DFT results

clean (-111)-oriented monoclinic ZrO2 surface, C atom (in C5H7O2; bonded to O and 2 C; one of 2 alike) of reacted acetylacetone (enol) (split into C5H7O2 (on Zr) and H (on O)), coverage 0.75 per nm² | HSE06 ΔSCF on r2SCAN+rVV10 geometries (remark: its lab check passed, but had no case like this; other products may be lower) | C 1s XPS binding energy referred to the vacuum level of the surface before adsorption and calibrated to a single measured peak: 292.35 eV
amorphous Si3N4 with 4.3 NH2 and 4.3 NH per nm², reaction N-H* + Hf(MeCp)2Me2 → N-Hf(MeCp)Me2* + MeCpH (Hf(MeCp)2Me2 = dimethylbis(methylcyclopentadienyl)hafnium), 2.33 nm² cell, gas at 10 Pa | transition-state theory on HSE06-D3(BJ)//r2SCAN+rVV10 (remark: r2SCAN+rVV10 missed its lab check on sticking probabilities; its edge-sharing tetrahedra may be unusually reactive; one patch of a glass that a learned potential made; the slab has a lower form; with estimated vibrations) | log10 of the net rate per site in s⁻¹ at 150 °C, for this reaction in the absence of competing ones: -13.6 | log10 of the net rate per site in s⁻¹ at 250 °C, for this reaction in the absence of competing ones: -11.7 | log10 of the net rate per site in s⁻¹ at 350 °C, for this reaction in the absence of competing ones: -10.3 | log10 of the net rate per site in s⁻¹ at 450 °C, for this reaction in the absence of competing ones: -9.3
CO adlayer on the Si-terminated PtSi(011) surface (axes b < a < c), 1.58 nm² cell | RPBE//rev-vdW-DF2 (remark: not checked against measurements) | E_ads per adsorbate at 0.6 nm⁻² (average, negative = bound): -0.34 eV | E_ads per adsorbate at 2.5 nm⁻² (average, negative = bound): -0.34 eV | E_ads per adsorbate at 5.1 nm⁻² (average, negative = bound): -0.32 eV
4H-carborundum, point defect Ca_Si, on the quasi-cubic site of Si, net spin 2 μB at charge 0 and 1 μB at charge -1 | DD-r2SCAN (remark: the spin is unsure; such values missed their lab check) | vertical photoluminescence energy for electron capture at charge 0: 1.81 eV | vertical optical ionization energy, electron to the conduction band, initial charge state -1: 2.65 eV | vertical optical emission energy, defect to valence band, charge -1 before capture: 0.85 eV | Franck-Condon photoionization energy for hole release from charge 0: 1.69 eV
*CHCHCH → *CHCHC + *H on C54-TiSi2(111) (Si-terminated) | harmonic transition-state theory on rev-vdW-DF2 (remark: this method missed its lab check on barriers) | log10 of the rate constant of the forward reaction in s⁻¹ at 200 °C: -0.2 | log10 of the rate constant of the forward reaction in s⁻¹ at 300 °C: 2.2 | log10 of the rate constant of the forward reaction in s⁻¹ at 400 °C: 3.9 | base-10 logarithm of the per-site reverse rate constant in s⁻¹ at 300 °C and unit coverages: 4.2
freestanding nanosheet of polar Pmn2_1-phase HfO2 with (011) faces and 5 cation layers, indexed on a 3.4 × 5.1 × 3.8 Å cell, 1×2 cell, with 1 × (O²⁻ added on the positive face and O²⁻ taken off on the negative face) per 87 Å² cell | r2SCAN+rVV10 (remark: the same calculation in HSE06 missed its lab check; it may have no barrier to the lower form; only metastable; the k-mesh can miss a band edge) | bulk-based ionization potential (IP) of the positive polar face: 7.38 eV | bulk-based ionization potential (IP) of the negative polar face: 7.92 eV
the aqueous cleavage of the Si-O bond of Si(NHSiH3)2(OH)-OSiH3 (a cluster model of silicon oxynitride) by H3PO4, 3 further explicit waters, etchant at 1 mol/L, associative path | PBE0-D3(BJ)/SMD//B3LYP-D4 (remark: this method missed its lab check) | Gibbs free energy of the reactant complex relative to the separated reactants at 25 °C: 9.7 kJ/mol | Gibbs free energy of the first transition state (Si-O bond formation) relative to the separated reactants at 25 °C: 47.0 kJ/mol | ΔG(INT1, adduct) at 25 °C relative to separated reactants: 10.0 kJ/mol | free energy of the hydrogen-transfer transition state TS2 with respect to the isolated reactants at 25 °C: 17.7 kJ/mol | ΔG of the second intermediate vs. separated reactants (adduct, 25 °C): 1.1 kJ/mol | Gibbs energy of the third activated complex (Si-O bond forming) minus the summed Gibbs energies of the individual reactants at 25 °C: 45.8 kJ/mol
gaseous CrO2Br, name: bromodioxochromium | binary-encounter-Bethe (BEB) theory on Hartree-Fock orbitals with an ωB97M-V threshold (remark: not checked against measurements; its ionization threshold is unsure; Hartree-Fock's electronic state may differ from DFT's) | total electron-impact ionization cross section Q_ion(12 eV): 0.195 Å² | total electron-impact ionization cross section Q_ion(15 eV): 1.17 Å² | total electron-impact ionization cross section Q_ion(20 eV): 2.95 Å² | total electron-impact ionization cross section Q_ion(30 eV): 5.65 Å² | total electron-impact ionization cross section Q_ion(50 eV): 7.98 Å² | total electron-impact ionization cross section Q_ion(70 eV): 8.61 Å²
near-interfacial V_O defect containing 2 added H atoms, a-SiO2 on a-InGaZnO4, 0.3 Å into the amorphous SiO2 from interface 1 | hybrid DFT (HSE06) (remark: one site in one model; one charge is only metastable; this method missed its lab check) | thermodynamic charge-state transition energy (+2/+1) measured from the valence band top of amorphous InGaZnO4: 5.91 eV | thermodynamic charge-state transition energy (+2/0) measured from the valence band top of amorphous InGaZnO4: 3.40 eV
interstitial H in amorphous In-Ga oxide (In:Ga = 1:5), 180-atom sample no. 6, Fermi level at the conduction band minimum, against ½H2 | HSE06 (relaxed in HSE06) (remark: a learned potential made the glass; the activation energy is too high, to judge by measurements) | formation plus migration energy for long-range diffusion, from the lowest-energy site, charge state +1: 0.89 eV
amorphous InGaZnO4 of low density (5.53 g/cm³), O atom (bonded to 2 In and 2 Zn; 2.53 Å from the defect) at an O vacancy (charge 0; the missing O was bonded to 2 In and 2 Zn; nearest metals In at 1.6 Å, In at 1.9 Å, Zn at 2.4 Å, Zn at 3.1 Å and Ga at 3.6 Å) | HSE06 on r2SCAN geometries (remark: such values missed their lab check; a learned potential made the glass) | ¹⁷O C_Q: -1.51 MHz
SiClOH* → SiOH* + Cl* on the Si-terminated Mo3Si(110) surface | rev-vdW-DF2 (remark: not checked against measurements) | surface reaction energy ΔE, each adsorbate in its own cell: 0.07 eV
gallium(III) antimonide, point defect Te_Sb, charge +1 | DFT-PBEsol (remark: the host's gap nearly or wholly closes in this functional) | direction-independent on-site spring constant k of tellurium: 6.3 eV/Å²
gas-phase electron-impact dissociative ionization Ir(CO)2(NO) + e⁻ → CO⁺ + Ir(CO)(NO) + 2e⁻ | B2GP-PLYP-D3(BJ)//ωB97X-D3(BJ) (remark: not checked against measurements) | 0 K thermochemical threshold energy: 15.39 eV
otherwise H-terminated Ge(110), band of the bend of SiH bonded to two Cl and Ge (the higher in wavenumber of 2 such; one mode per cell) at the reacting site after the step SiH2Cl2(g) → SiHCl2* + H* (at two bonded surface atoms (bare Ge and bare Ge)), 1.4 nm² cell | rev-vdW-DF2 (remark: the product may have lower forms) | harmonic vibrational frequency: 747 cm^-1
extra Ru atom in phosphosilicate glass with one P to eight Si, charge +2, Fermi level at mid-gap, mean over cells' lowest sites | DFT (r2SCAN) (remark: not checked against measurements; the glass is a bond-switching model) | formation energy with μ_Ru = E(bulk Ru): 5.60 eV | dissolution energy with respect to a free Ru atom: -0.68 eV
monoclinic HfO2(001) film with Ti3AlC(001) top and bottom electrodes, Ti atom (bonded to 1 H at 2.03 Å, 2 C at 2.10 to 2.11 Å and 2 Al at 2.80 to 2.96 Å; bonded to the added H; 4.1 Å into the electrode from the electrode's outer plane) at interstitial H (4.1 Å into the electrode from the electrode's outer plane) in a stack | LAK ΔSCF on r2SCAN geometries (remark: atoms' shifts narrowly missed their lab check; one small model of the interface; the stack's own moments are left out) | Ti 2p3/2 binding energy relative to the Fermi level, calibrated to one measured line: 454.14 eV | Ti 2p core-level shift relative to the mean binding energy inside the defect-free electrode: 0.03 eV
Ta(HF)(NH)F2 adsorbed on the N termination of epsilon-TaN(10-11) | rev-vdW-DF2 (remark: some starts fell apart, so it may be short-lived) | minimum adsorbate–surface Ta–N distance: 2.09 angstrom | shortest Ta-Ta bond length at the adsorbate/surface interface: 2.73 angstrom | minimum adsorbate–surface F–Ta distance: 2.17 angstrom | minimum adsorbate–surface N–Ta distance: 2.19 angstrom | longest Ta-F bond length in the adsorbate: 2.49 angstrom | intra-adsorbate F–H bond length: 0.95 angstrom
the bcc W(110) / 3.5 O atoms per nm² / bcc W(110) junction, listed from the bottom up, close-packed rows parallel | RPBE (remark: the same calculation in r2SCAN missed its lab check; an idealized interface; the parted faces rebuild) | minimum work of separation: 4.43 J m-2
tetragonal P4mm PbTiO3(001) slab between two Rh-terminated RhAl(001) contacts held at the same potential, 17 cation planes thick, ending in TiO2, CsCl-type RhAl strained to fit the film, abrupt single-domain model, planes counted from the interface that the polarization points away from | r2SCAN+rVV10 (remark: not checked against measurements; the electrode is strained by up to 7.8%) | local density of states at the Fermi energy in cation plane 7: 1e-05 per eV per cation | local density of states at the Fermi energy in cation plane 8: 1.1e-05 per eV per cation | local density of states at the Fermi energy in cation plane 9: 5.1e-05 per eV per cation | local density of states at the Fermi energy in cation plane 10: 9.9e-05 per eV per cation | local density of states at the Fermi energy in cation plane 11: 0.0039 per eV per cation | local density of states at the Fermi energy in cation plane 12: 0.00087 per eV per cation
interface between hcp Ru(0001) and bcc Mo(110), the lowest in energy of 3 small samples, listed from the bottom up, matched at 15:14 surface cells, strained by up to 1.4%, each crystal's close-packed rows turned from the last one's by 11°, with about 25% of the atoms exchanged at random between the two interfacial planes | DFT (r2SCAN) (remark: the mixing is imposed, and needn't be stable) | net sheet charge density of the lower Ru (Bader partitioning): -6.7 e/nm² | upper molybdenum net Bader charge per unit area: 6.7 e/nm²
Ru(0001) (clean surface), reaction Si(nPr)(OMe)3 → C6H15O3Si* + H* (by C-H scission; Si(nPr)(OMe)3 = trimethoxy(propyl)silane), 1.01 nm² cell | optB88-vdW//r2SCAN+rVV10 (remark: r2SCAN+rVV10 missed its lab check on barriers) | activation energy Ea referenced to the adsorbed state: 0.65 eV | transition-state energy referenced to the reactants at infinite separation: -0.93 eV
cubic carbon [Fd-3m, #227], point defect Cl_C, charge 0, spin 3/2, about C2v symmetry, nucleus: C with 3 C at 1.48 to 1.49 Å and 1 Cl at 2.05 Å, with the most spin, mean of 2 alike | r2SCAN on HSE06 geometries (remark: the ground state is unsure; in a test radical the isotropic part was over 25% off the all-electron value) | isotropic ¹³C hyperfine coupling constant: 66.3 MHz | b(¹³C) (where A∥ = a + 2b): 24.8 MHz
cubic nickel monoaluminide [Pm-3m, #221], freestanding 3.04-nm-thick (110)-oriented thin film, 15 atomic layers, 300 K, current along [1-10] | PBEsol on rescaled r2SCAN geometries (remark: not checked against measurements) | ballistic Landauer conductance per unit width at μ − EF = -0.2 eV: 35.3 G₀/nm | ballistic Landauer conductance per unit width at μ − EF = -0.1 eV: 35.6 G₀/nm | ballistic Landauer conductance per unit width at μ − EF = +0.1 eV: 35.1 G₀/nm | ballistic Landauer conductance per unit width at μ − EF = +0.2 eV: 35.5 G₀/nm